First-principles data

Formula	Space group	System	Functional	Remark	Result
RuNiSi4	R-3m, rhombohedral	-	MACE-MPA-0 (machine-learned potential)	-	frequency of the lowest Γ-point optical mode (negative values denote imaginary frequencies) 59.24 cm⁻¹
Li2BiSbO6	R3, rhombohedral	-1.6% biaxial strain in the (0001) plane	DFT-PBEsol	-	a 5.266 Å; c-axis length 14.49 Å; density ρ 6.305 g/cm^3; average nearest-neighbour interatomic distance 2.021 Å; smallest first-neighbour distance of oxygen 1.978 Å; maximum first-shell bond length around oxygen 2.332 Å
ordered In0.5Al1.5O3	R3, rhombohedral	-0.75% biaxial strain in the (10-10) plane	DFT-PBEsol	doubtful	orientationally averaged effective hole mass (harmonic average) 1.958 m_0
1T-stannic selenide	-	-	PBE+D3(BJ)	-	elastic modulus C33 31.86 GPa; elastic modulus C44 11.07 GPa; VRH Poisson's ratio 0.259
In8Te3Se3S2	P3m1, trigonal	+4.5% shear strain between [1-100] and [0001]	r2SCAN+D4	-	computed band gap E_g 0.38 eV
PbFeO2	P4/mmm	-	SevenNet-l3i5 (machine-learned potential)	doubtful: it relaxed to a cell whose proportions differ from the given one's by over 8%	frequency of the lowest Γ-point optical mode (negative values denote imaginary frequencies) -199.0 cm⁻¹
SnSi3O8	Cmmm	on the lattice of GeSi3O8	DFT-PBEsol	-	orientationally averaged effective hole mass (harmonic average) 1.287 m_0
ordered In0.5Ga0.5Se	P63mc, hexagonal	-	PBE+D3(BJ)	-	orientationally averaged effective hole mass (harmonic average) 0.144 m_0